With ωB97M-V//ωB97X-D3(BJ), we obtain for dissociative electron capture by gaseous HfCl3I to give HfCl2I + Cl⁻ (remark: not checked against measurements) a reaction threshold energy from thermochemistry at 0 K of 1.63 eV.
With HSE06 ΔSCF on r²SCAN+rVV10 geometries, we obtain for a Cl atom (in Cl3Hf; bonded to Hf; one of 2 alike) of the adsorbed product of the step O-H* + HfCl4 → O-HfCl3* + HCl on (001)-oriented monoclinic ZrO2 after surface hydroxylation (7.5 × 10¹⁴ OH/cm² in bridging sites) (coverage 0.93 × 10¹⁴ cm⁻²) (remark: not checked against measurements; the product may have lower forms) a Cl 2p3/2 binding energy minus that of Cl bonded to Hf in gaseous HfCl4 of -2.90 eV.
Calculations on Rh4 cluster adsorbed on clean TaC(100) (non-reacted adsorption configuration) with GGA-PBEsol (remark: the same calculation in r2SCAN+rVV10 missed its lab check) yield an energy of the heaped or upright form less the flat-lying form of 0.88 eV.
Calculations on the band of the antisymmetric C-H stretch of CH3 bonded to Si (6 modes per cell) at the reacting site after the step O-H* + SiMe3(NMe2) → O-SiMe3* + HNMe2 on a-Al2O3 terminated by OH at an areal density of 7.2 nm⁻² (A_cell = 1.1 nm²) with GGA-PBEsol (remark: not checked against measurements; one small patch, and a learned potential made the glass; the product may have lower forms) yield an IR band intensity per simulation cell (electric field along the surface normal) of 19 km/mol.
Calculations on the reaction Si-O + HF → Si-F + H-O of one molecule with one Si-O bond in Zn2SiO4 glass (one bond selected for low product energy, r = 1.65 Å, CN(attacked Si) = 4 O, CN(leaving O) = 1 Si + 2 Zn, angles to the bond at the leaving atom 119° and 123°) with r²SCAN+rVV10 (remark: this method missed its lab check on reaction energies; a learned potential made the glass; other bonds change too; the search is unsure in glasses with a metal; the molecule splits at another bond first) yield a ΔrG at 25 °C and gas partial pressures of 1 bar each of -0.62 eV, a ΔrG at 400 °C and gas partial pressures of 1 bar each of -0.06 eV and a ΔrG at 900 °C and gas partial pressures of 1 bar each of 0.65 eV.
Calculations on an O atom (bonded to 3 In and 1 Ga; 2.54 Å from the defect) at an O vacancy (charge 0; the missing O was bonded to 1 In, 1 Ga and 1 Zn; nearest metals Ga at 1.5 Å, Zn at 1.7 Å, In at 2.3 Å, Zn at 3.0 Å and Zn at 3.2 Å) in reduced-density amorphous InGaZnO4 (ρ = 5.24 g cm⁻³) with HSE06 on r²SCAN geometries (remark: such values missed their lab check; a learned potential made the glass; the structure isn't a minimum in HSE06) yield an electric quadrupole coupling constant C_Q of the O-17 nucleus of -3.84 MHz.
With r²SCAN+rVV10//rev-vdW-DF2, we obtain for CH3C(CH3)OH adsorbed on Rh(111) (remark: the same calculation in rev-vdW-DF2 missed its lab check; the slab's lower magnetic state isn't used) an E_form (ref. CH4(g), H2O(g), H2(g)) of 1.75 eV.
With optB88-vdW//rev-vdW-DF2, we obtain for the formation of 2 O* from surface-bound O2 on the (10-15) facet of Ru with C2H5 already adsorbed at an areal density of 5.9 nm⁻² (lateral cell area: 1.35 nm²) (remark: the same calculation in rev-vdW-DF2 missed its lab check on clean surfaces' barriers; the layer rearranges into a lower form than its reference; the layer has a lower arrangement that the search missed; the layer rearranges into a higher form than its reference, and a lower one may exist; the search may have missed a lower arrangement of the layer) a reverse activation barrier from the separately adsorbed products of 3.58 eV.
With BEEF-vdW on rescaled rev-vdW-DF2 geometries, we obtain for substitutional Sb on the Si site 3.5 Å below the Ni-terminated δ-Ni2Si(100) surface (b < a < c setting) (remark: the same calculation in rev-vdW-DF2 missed its lab check on pure metals; the clean slab may be magnetic) an E_subst for Sb replacing Si, with μ(Sb) = E(SbH3, gas) − (3/2)E(H2, gas) and μ(Si) = E(solid Si) per atom of 0.47 eV.
Calculations on an O atom (neighbours Ga at 1.87 Å (which has 5 O), In at 2.10 Å (6 O), In at 2.10 Å (5 O); 2.39 Å from the defect) at an O vacancy (charge +2; the missing O was bonded to 3 In and 1 Zn; nearest metals In at 2.4 Å, In at 2.4 Å, In at 2.5 Å, Zn at 2.5 Å and Zn at 3.2 Å) in amorphous In-Ga-Zn-O (In:Ga:Zn = 4:1:1) with HSE06 on r²SCAN geometries (remark: such values missed their lab check; a learned potential made the glass; the sign means little, as η is near 1) yield an electric quadrupole coupling constant C_Q of the O-17 nucleus of 4.73 MHz and a ηQ of 0.84.
Calculations on Co:Hf0.5Zr0.5O2 in the antipolar Pbca phase, 6.25 cation% Co, with compensating V_O on 3.12% of O sites (fully relaxed, single Hf15Zr15Co2O62 SQS) with r²SCAN+rVV10 yield an effective coordination number of cobalt of 5.6, an average bond distance of Co to its bonded neighbors of 2.133 Å, an effective coordination number of hafnium of 6.7, an average bond distance of Hf to its bonded neighbors of 2.122 Å, an effective coordination number of zirconium of 6.7 and an average bond distance of Zr to its bonded neighbors of 2.145 Å.
Calculations on Zr(NMe2)4 adsorbed on bare W(110) (adsorbed without dissociation, 0.88/nm²) with r²SCAN+rVV10 (remark: at best metastable, as a reacted form is lower in r2SCAN+rVV10) yield a total Bader charge summed over the adsorbate atoms, net of nuclear charge of -0.42 e and a ΔΦ of -1.85 eV.